First-principles data

## orthorhombic TaV14W (No. 65)
r2SCAN results
mean net atomic charge of Ta from Bader analysis: -0.36 e
mean net atomic charge of V from Bader analysis: 0.12 e
mean net atomic charge of W from Bader analysis: -1.38 e

## triclinic AuPuO5 (No. 2)
r2SCAN results
theoretical band gap: 0.5 eV

## trigonal RbMnRuCl6 (No. 149)
r2SCAN+U+rVV10 results
effective hole mass parallel to the ab plane: 7.6 mₑ
effective mass of holes in the c direction: 13 mₑ

## cubic Fr2KCuF6 (No. 225)
r2SCAN shifted to the HSE06 gap results
n(0): 1.60
clamped-ion dielectric permittivity ε(∞): 2.55
n(589 nm): 1.62
Abbe number: 37
direct absorption onset at α = 1 μm⁻¹: 4.26 eV
theoretical absorption edge offset above Eg: 0.00 eV